| formula | symmetry | system | functional | remark | result |
|---|---|---|---|---|---|
| gamma-aluminum hydride | - | (010) slab, 11.0 Å thick | PBEsol+D3(BJ) | - | E$_{surf}$ 0.66 J/m^2 |
| RuNiSi4 | P4/mmm | (101) surface, 12.7 Å film | GGA-PBE | doubtful: the cells may differ in a second way, such as a distortion that only some of them made, so their differences needn't come from the stated change | density of electronic states g(E) within roughly 0.2 eV on either side of the Fermi level 0.324 states/eV per atom |